Simulation summary

- Cu4In3ScO8 (P2/m), on the lattice of Cu4In3GaO8: DFT-LDA me* 0.48 mₑ
- orthorhombic ditantalum pentoxide (Pmm2), (001) biaxial strain, ε = +1%: DFT (PBE) me* 0.57 mₑ
- W4S7Se (Pm), -1% uniaxial strain along [010]: rev-vdW-DF2 (remark: doubtful) me* 0.56 mₑ
- monoclinic Cs2AuCuO2 (cesium gold copper oxide) (C2/m): PBE+U+D4 (remark: doubtful) me* 1.11 mₑ
- tetragonal Cs2LiInCl6 (cesium lithium indium chloride) (P4/mmm), (001) biaxial strain, ε = +1.6%: DFT (PBEsol) (remark: doubtful: the differences between the cells may be largely numerical noise or rounding) me* 0.61 mₑ
- orthorhombic zirconium titanate (Pmmm), uniaxial strain ε = +2% along [001]: r2SCAN meta-GGA (remark: doubtful) me* 1.16 mₑ
- orthorhombic HfZr2SnO8 (hafnium zirconium tin oxide) (Pmm2): DFT (PBE) me* 0.45 mₑ
- triclinic SnGeSi2O8 (P1), uniaxial strain ε = +0.75% along [001]: DFT (PBE) me* 0.73 mₑ
- Ba4Cu2O3Se3 (Cm): DFT (PBE) me* 0.61 mₑ
- GaAl2AsSb2 (Pm): PW91 me* 0.04 mₑ
- cadmium diiodide, free-standing 2D crystal, +2% equibiaxial in-plane strain: WC me* 0.50 mₑ
- rhombohedral lithium bismuthate (R-3c): DFT (PBE) me* 0.53 mₑ
- orthorhombic CsNC (Amm2): DFT-LDA me* 0.99 mₑ
- orthorhombic Hf3ZrO8 (hafnium zirconium oxide) (Amm2), uniaxial strain ε = +1.6% along [100]: DFT (PBE) me* 0.86 mₑ
- In2GaAlS6 (Cm): DFT (PBEsol) me* 0.17 mₑ
- trigonal Al3As2Sb (P3m1): DFT (PBEsol) me* 0.19 mₑ
- tetragonal sodium indium double tungstate (I-4): DFT (PBE) me* 0.81 mₑ
- magnesium metagermanate ilmenite: DFT (PBE) me* 0.34 mₑ
- rhombohedral Mn2ZrTiO6 (manganese zirconium titanium oxide) (R3): DFT (PBE) me* 2.21 mₑ
- orthorhombic SnGeSeTe (Pmc21), (100) biaxial strain, ε = +1%: r2SCAN+rVV10 me* 0.25 mₑ
- cubic KBaZrNbO6 (F-43m), (001) biaxial strain, ε = +1.6%: SCAN (remark: doubtful: the result may have an error that comes from the set-up or the analysis) me* 0.53 mₑ
- K2NiF4-type Sr2ZrO4: DFT-LDA (remark: doubtful) me* 0.50 mₑ
- Na2TaNbO6 (P4/mmm): DFT (PBE) me* 0.40 mₑ
- TiSiO4 (P2): DFT (PBEsol) (remark: doubtful) me* 5.63 mₑ